Computed values

AsGa, selenium-tin pair (Se_{As}–Sn_{Ga}), charge 0 by DFT-r2SCAN (remark: such values missed their lab check, which had only other elements; one k-point can split like atoms by about 0.3 eV) → mean initial-state Ga 2p binding energy shift of 3 atoms at 2.8 Å from the defect centre, relative to the pristine crystal 0.20 eV, mean initial-state Ga 2p binding energy shift of 3 atoms at 5.0 Å from the defect centre, relative to the pristine crystal 0.04 eV, mean initial-state Ga 2p binding energy shift of 2 atoms at 5.9 Å from the defect centre, relative to the pristine crystal -0.13 eV
monoclinic Ga2O3, nitrogen-sulfur pair (N_{O}–S_{O}), charge -1, on the O site with 4 Ga at 1.87 to 2.07 Å and the O site with 3 Ga at 1.84 to 1.94 Å by DFT-r2SCAN (remark: such values missed their lab check, which had only other elements) → mean initial-state Ga 2p binding energy shift of 2 atoms at 1.6 Å from the defect centre, relative to the pristine crystal -0.53 eV, Ga 2p binding energy shift relative to defect-free bulk in the initial-state approximation (single atom 2.5 Å from the defect centre) -0.61 eV, Ga 2p binding energy shift relative to defect-free bulk in the initial-state approximation (single atom 3.2 Å from the defect centre) -0.73 eV, initial-state ΔEB(Ga 2p) w.r.t. perfect crystal (avg. of 2 atoms at r = 3.3 Å from defect center, lower-valued of 2 site types at this r) -0.37 eV, initial-state Ga 2p core-level shift (CLS, binding-energy scale) from pristine bulk for one atom in the shell 3.3 Å from the defect center, higher in value of the shell's 2 site classes 0.00 eV
GaN, calcium-fluorine pair (Ca_{Ga}–F_{N}), charge -1 by DFT-r2SCAN (remark: such values missed their lab check, which had only other elements) → Ga 2p binding energy shift relative to defect-free bulk in the initial-state approximation (single atom 2.2 Å from the defect centre) -0.03 eV, gallium 2p initial-state core-level shift (CLS) in binding energy with respect to the pristine crystal, for the one atom with the lower value among 2 inequivalent types 2.5 Å from the center of the defect -0.55 eV, initial-state Ga 2p core-level shift (CLS, binding-energy scale) from pristine bulk for one atom in the shell 2.5 Å from the defect center, higher in value of the shell's 2 site classes 0.21 eV, Ga 2p binding energy shift relative to defect-free bulk in the initial-state approximation (single atom 3.1 Å from the defect centre) -0.47 eV, Ga 2p binding energy shift relative to defect-free bulk in the initial-state approximation (single atom 3.2 Å from the defect centre) -0.51 eV, Ga 2p binding energy shift relative to defect-free bulk in the initial-state approximation (single atom 3.4 Å from the defect centre) -0.52 eV
zinc-blende GaP (F-43m), Ga on P's site, charge -2 by DFT-r2SCAN (remark: such values missed their lab check, which had only other elements; one k-point can split like atoms by about 0.3 eV) → Ga 2p binding energy shift relative to defect-free bulk in the initial-state approximation (single atom 0.0 Å from the defect centre) -2.81 eV, mean initial-state Ga 2p binding energy shift of 4 atoms at 2.3 Å from the defect centre, relative to the pristine crystal -1.40 eV, mean initial-state P 2p binding energy shift of 11 atoms at 3.9 Å from the defect centre, relative to the pristine crystal -0.65 eV
GaSb, gallium-on-antimony antisite defect, charge -2 by DFT-r2SCAN (remark: such values missed their lab check, which had only other elements; one k-point can split like atoms by about 0.3 eV) → Ga 2p binding energy shift relative to defect-free bulk in the initial-state approximation (single atom 0.0 Å from the defect centre) -1.90 eV, mean initial-state Ga 2p binding energy shift of 4 atoms at 2.4 Å from the defect centre, relative to the pristine crystal -0.92 eV, mean initial-state Sb 3d binding energy shift of 11 atoms at 4.3 Å from the defect centre, relative to the pristine crystal -0.44 eV